{"compound": "alpha-quartz SiO2", "space_group": "P3221, No. 154", "system": "hydrogen interstitial adjacent to an oxygen vacancy, N↑ − N↓ equivalent to 0 μB at q = +1 and 1 μB at q = 0", "method": "DD-r2SCAN", "remark": "one charge is never the lowest (negative U); one vibration describes it poorly; from an extrapolated curve; such values missed their lab check", "Huang–Rhys factor in charge state 0, starting from the geometry of charge state +1": 230}